the reaction H2* + Cl* → HCl* + H* on Si-terminated TiSi(210) (axes b < c < a) was studied in rev-vdW-DF2 (remark: this method missed its lab check), where its activation barrier from reactants adsorbed at infinite separation equals 1.37 eV.
Within rev-vdW-DF2, the reaction Ru(C6H6)* + O* → Ru(cyclo[CCHCHCHCHCH])* + OH* on Ru(10-15) (remark: this method missed its lab check) is found to have an activation barrier from reactants adsorbed at infinite separation of 1.78 eV.
Within rev-vdW-DF2, the reaction Pt(MeCp)* + H* → Pt* + MeCpH* on Pt(111) (MeCpH: 1-methylcyclopentadiene) (remark: this method missed its lab check) is found to have an activation barrier from reactants adsorbed at infinite separation of 1.17 eV.
the reaction RhCl3* + H* → RhCl2* + HCl* on Si-terminated MnP-type RhSi(011) (axes b < a < c) was studied in rev-vdW-DF2 (remark: this method missed its lab check; the saddle is only one stage's, and another may be higher; DFT didn't follow the whole path), where its activation barrier from reactants adsorbed at infinite separation equals 0.82 eV.
the conversion of adsorbed C2H2 and adsorbed oxygen into adsorbed CHC and adsorbed OH on Cu(111) was studied in rev-vdW-DF2 (remark: this method missed its lab check), where its activation barrier from reactants adsorbed at infinite separation equals 1.14 eV.
Within r2SCAN+rVV10//rev-vdW-DF2, NH* + O* → OH* + N* on an Si-terminated NbSi2(10-12) slab (remark: the same calculation in rev-vdW-DF2 missed its lab check; the surface itself rearranges) is found to have an activation barrier from reactants adsorbed at infinite separation of 1.13 eV.
the reaction Ni(dmap)* + H* → Ni* + Hdmap* on Si-terminated NiSi2(111) (Hdmap: 1-dimethylamino-2-propanol, dmap: 1-dimethylamino-2-propoxide) was studied in rev-vdW-DF2 (remark: this method missed its lab check; the saddle is only one stage's, and another may be higher; DFT didn't follow the whole path), where its activation barrier from reactants adsorbed at infinite separation equals 2.00 eV.
C6H6* + O* → cyclo[CCHCHCHCHCH]* + OH* on the Mo(111) surface was studied in optB88-vdW//rev-vdW-DF2 (remark: the same calculation in rev-vdW-DF2 missed its lab check), where its activation barrier from reactants adsorbed at infinite separation equals 1.25 eV.
Within RPBE//rev-vdW-DF2, the conversion of adsorbed WO2Cl2 and adsorbed silicon into adsorbed WO2Cl and adsorbed SiCl on W(110) (remark: a pose with a barely broken bond is lower) is found to have an activation barrier from reactants adsorbed at infinite separation of 0.24 eV.
the reaction HI* + O* → OH* + I* on Al/Sc-terminated Al3Sc(111) was studied in r2SCAN+rVV10//rev-vdW-DF2 (remark: the same calculation in rev-vdW-DF2 missed its lab check), where its activation barrier from reactants adsorbed at infinite separation equals 0.15 eV.
the conversion of adsorbed CCCHO and adsorbed oxygen into adsorbed CCCO and adsorbed OH on Rh(211) was studied in optB88-vdW//rev-vdW-DF2 (remark: the same calculation in rev-vdW-DF2 missed its lab check), where its activation barrier from reactants adsorbed at infinite separation equals 1.23 eV.
Within r2SCAN+rVV10//rev-vdW-DF2, the reaction NH2* + O* → NH* + OH* on Si-terminated PtSi(011) (axes b < a < c) (remark: the same calculation in rev-vdW-DF2 missed its lab check; the surface itself rearranges) is found to have an activation barrier from reactants adsorbed at infinite separation of 0.51 eV.
Within RPBE//rev-vdW-DF2, the reaction Ni(dmap)* + H* → Ni* + Hdmap* on Ni/Si-terminated NiSi(111) (Hdmap: 1-dimethylamino-2-propanol, dmap: 1-dimethylamino-2-propoxide) (remark: the saddle is only one stage's, and another may be higher; a much lower path may exist; DFT didn't follow the whole path) is found to have an activation barrier from reactants adsorbed at infinite separation of 2.48 eV.
Within RPBE//rev-vdW-DF2, the surface step Ti(CH3)Br3* + H* ⟶ TiBr3* + CH4* on Al3Ti(110) terminated by Al is found to have an activation barrier from reactants adsorbed at infinite separation of 0.73 eV.
the reaction CoCp(CO)2* + H* → Co(CO)2* + CpH* on Co/Si-terminated CoSi2(110) was studied in RPBE//rev-vdW-DF2 (remark: the saddle is only one stage's, and another may be higher; DFT didn't follow the whole path), where its activation barrier from reactants adsorbed at infinite separation equals 0.64 eV.
Within r2SCAN+rVV10//rev-vdW-DF2, the reaction H2* + Cl* → HCl* + H* on Al-terminated RuAl(100) (remark: the same calculation in rev-vdW-DF2 missed its lab check; probably too high; only an estimate, as no saddle converged; the top lies below the separated reactants or products) is found to have an activation barrier from reactants adsorbed at infinite separation of 1.43 eV.